According to r²SCAN, Cu4Zn (I4/m) has a mean energy for a set of vacant lattice sites of 1.05 eV.
According to r²SCAN, Cu2HgGeTeS3 (Cm) has a K0 of 67 GPa.
According to r²SCAN, Sr2Zn2As3 (C2/m) has a crystal density of 5.25 g/cm³, a decomposition energy (negative if stable) of -2 meV/atom and a cohesive energy of 3.11 eV atom⁻¹.
According to r²SCAN, against HSE06's band edges, the silver interstitial (Ag_i) in SnWO4 (Pnna) has an ionisation energy of the defect's deepest level with respect to the closer band edge of 0.46 eV.